[r²SCAN] V4CN3 (P-6m2) (remark: the magnetic order is undecided): maximum on-site magnetic moment = 0.11 μ_B, spontaneous magnetization = 0.11 T, magnitude of the spin polarization at the Fermi level = 44 %, E(lowest non-FM order) − E(FM) = 2 meV per magnetic atom
[r²SCAN] MnSiN2 (I-42d): maximum on-site magnetic moment = 3.80 μ_B, spontaneous magnetization = 0.00 T, E(lowest non-FM order) − E(FM) = -350 meV per magnetic atom
[r²SCAN] CaMnSiS4 (Cmcm): maximum on-site magnetic moment = 4.24 μ_B, spontaneous magnetization = 0.00 T, E(lowest non-FM order) − E(FM) = -9 meV per magnetic atom
[r²SCAN+U] CdMn7In16O32 (Cm): maximum on-site magnetic moment = 4.15 μ_B, spontaneous magnetization = 0.08 T, E(lowest non-FM order) − E(FM) = -9 meV per magnetic atom
[r²SCAN] Ge2Nb2N5 (P63/mmc) (remark: the magnetic order is undecided): maximum on-site magnetic moment = 0.16 μ_B, spontaneous magnetization = 0.09 T, magnitude of the spin polarization at the Fermi level = 84 %
[r²SCAN+U] Ni17O24 (P2/m): maximum on-site magnetic moment = 1.66 μ_B, spontaneous magnetization = 0.00 T, E(lowest non-FM order) − E(FM) = -86 meV per magnetic atom
[r²SCAN+U] FeW2O6 (P-1): maximum on-site magnetic moment = 3.37 μ_B, spontaneous magnetization = 0.22 T, E(lowest non-FM order) − E(FM) = -21 meV per magnetic atom
[r²SCAN] Ti2NbGaH (P4/mmm): maximum on-site magnetic moment = 0.09 μ_B, spontaneous magnetization = 0.06 T, magnitude of the spin polarization at the Fermi level = 25 %